Simulation summary

Crystal, Symmetry, Functional, Result
RbSmTe2, R-3m, r2SCAN and r2SCAN+rVV10, ε_∞ 5.95; ionic part of the relative permittivity 6.28; index of refraction 2.44; optical anisotropy Δn 0.393; R (below E_g) 0.175; optical polarizability 22.6 Å³ per formula unit
Ba2ZrSnO6, Fm-3m, DFT (r2SCAN), vibrational Helmholtz energy A_vib at 50 K 55 meV per atom; vibrational Helmholtz energy A_vib at 100 K 52 meV per atom; vibrational Helmholtz energy A_vib at 200 K 40 meV per atom; vibrational Helmholtz energy A_vib at 298 K 20 meV per atom; vibrational Helmholtz energy A_vib at 600 K -82 meV per atom; vibrational Helmholtz energy A_vib at 1000 K -273 meV per atom